A 2D slab of WSeTe was studied in DFT-PBE, where its calculated band gap equals 1.48 eV.
NiAs-type PtSb (space group P6<sub>3</sub>/mmc) was studied in RPBE, where its calculated band gap equals 0.00 eV. In experiments on it, the band gap is 0 eV (B8_1, a metal, no gap).
NaYF<sub>4</sub> (space group R-3m) (at 7.5 GPa) was studied in GLLB-SC, where its calculated band gap equals 12.41 eV.
Within DFT-HSE06, wurtzite CuI is found to have a calculated band gap of 2.10 eV. Experimentally, CuI (γ, F-43m) has a band gap of 3.1 eV (direct).
Within GLLB-SC, AlB<sub>3</sub>N<sub>4</sub> (space group Imm2) (at 6 GPa) is found to have a calculated band gap of 5.53 eV.
Within DFT (LDA), hexagonal FeSe (space group P63/mmc) (-0.75% biaxial strain in the (0001) plane) is found to have a calculated band gap of 0.00 eV.
A 2D slab of SnSSe was studied in HSE06@PBE, where its calculated band gap equals 1.51 eV.
Within PBE0@PBE, thortveitite-type In<sub>2</sub>Si<sub>2</sub>O<sub>7</sub> is found to have a calculated band gap of 5.21 eV.
W3MoO12 (space group P4) (+2% uniaxial strain along [001]) was studied in PBE0@PBE, where its calculated band gap equals 3.05 eV.
Within DFT-PBE, β-GaN is found to have a calculated band gap of 1.45 eV. Experimentally, it has a band gap of 3.24 eV (zincblende, 300 K, direct).
AlB<sub>5</sub>N<sub>4</sub>P<sub>2</sub> (space group P3m1) was studied in DFT-r2SCAN, where its calculated band gap equals 0.69 eV.
Within PBE0@PBE, NaAuF<sub>4</sub> (space group I4/mcm) (+1% biaxial strain in the (110) plane) is found to have a calculated band gap of 4.88 eV.
HfZr<sub>3</sub>O<sub>8</sub> (space group P-42m) was studied in HSE06@PBE, where its calculated band gap equals 6.15 eV.
Sn<sub>2</sub>Ge<sub>5</sub>S<sub>7</sub> (space group C2/m) was studied in DFT (LDA), where its calculated band gap equals 0.00 eV.
Within PBE0@PBE, a 2D slab of W<sub>2</sub>S<sub>3</sub>Se is found to have a calculated band gap of 3.02 eV.
Within DFT-r2SCAN, berlinite (AlPO<sub>4</sub>) is found to have a calculated band gap of 6.55 eV. Experiment gives AlPO4 (phase not stated) an optical gap of 8.1 eV.